Calculated properties

## P-4m2 phase of Si3Ge with boron substituted for 0.521% of its silicon atoms (1.9×10²⁰ dopants per cm³), ordered alloy, periodic array of neutral dopants, site beside 4 Si, at the undoped r2SCAN lattice, site symmetry -42m
r2SCAN meta-GGA results
remark: not checked against measurements; another form is close in energy, and other methods may prefer it
linear lattice dilation per unit dopant density: -6.22 Å^3
theoretical band gap change due to dopant-induced lattice strain alone: -0.009 eV

## P-4m2 phase of Si3Ge with carbon substituted for 0.521% of its silicon atoms (1.9×10²⁰ dopants per cm³), ordered alloy, periodic array of neutral dopants, site beside 4 Si, at the undoped r2SCAN lattice, site symmetry -42m
r2SCAN meta-GGA results
remark: not checked against measurements; another form is close in energy, and other methods may prefer it
linear lattice dilation per unit dopant density: -8.46 Å^3
theoretical band gap change due to dopant-induced lattice strain alone: -0.011 eV